DFT (PBE) run on Cs₂CdBr₄ (Ama2) finished: formation enthalpy = -1.4 eV per atom
RPBE run on Pb(OH)₄ (Fdd2), compare: mixture finished: electronic band gap from the Hammer–Hansen–Nørskov (RPBE) functional = 0.49 eV